SOGGA predicts that the CaMg₅Y₄ (101) surface (P4/mmm, no. 123) (t_film = 11.1 Å) has a computed electronic band gap of 0.00 eV.
DFT-PBEsol predicts that LaRuIrP₂ (P4/nmm, no. 129) has a bulk modulus K of 184 GPa.
vdW-DF-C09 gives a 2D sheet of InSe (remark: doubtful) a harmonic average of the effective mass of holes over crystal directions of 4.308 m_e.
DFT-PBEsol predicts that the Y₂RhSi₂ (100) surface (P4/mbm, no. 127) (t_film = 6.5 Å) has a DOS within ~0.2 eV of E_F of 0.839 states/eV per atom.
DFT-PBEsol predicts that a neutral H interstitial in La2WO6 (P21/c) (36-atom cell, from the pure elements) has a defect formation energy of 0.50 eV.
TM gives ScAgTiSeS₃ (C2/m, no. 12) (remark: doubtful: it includes the strain energy of another functional's geometry) a ΔE_f of -1.25 eV per atom.
DFT (r2SCAN) predicts that AuGaTe₂ (I-42d, no. 122) has a bulk modulus K of 54 GPa.
DFT (r2SCAN) gives ordered In₀.₆Ga₀.₄P₀.₄As₀.₆ (C2, no. 5) a computed electronic band gap of 0.61 eV.
hybrid DFT (HSE06) gives Ag3Zn4Al4 (P-1) (remark: doubtful: it includes the strain energy of another functional's geometry) a ΔE_f of 0.01 eV per atom.
HISS gives a manganese dopant on an iron site in Nb₂Fe (I4/mcm, no. 140) (site fraction 1/8) a DOS within ~0.4 eV of E_F of 0.688 states/eV per atom.
hybrid DFT (HSE06) gives the IrBiS (100) surface (Pca2₁, no. 29) (t_film = 6.1 Å) a computed electronic band gap of 0.72 eV.
MS-PBEl gives TaIrNi₄ (F-43m, no. 216) a cell volume per atom of 11.8 Å3/atom.
DFT-PBEsol gives a cadmium dopant on a silver site in AuAgF₆ (P312, no. 149) (site fraction 1/6) a substitution energy of -2.39 eV.
r2SCAN+SOC gives ScHfZrAl₃ (Imm2, no. 44) a computed electronic band gap of 0.00 eV.
HSE12 gives Pb2Bi2S5 (P-3m1) a computed E_g (direct) of 1.450 eV.
DFT (r2SCAN) predicts that the YLuO₃ (11-20) surface (R3c, no. 161) (t_film = 5.7 Å) has a surface energy per unit area of 1.30 J/m².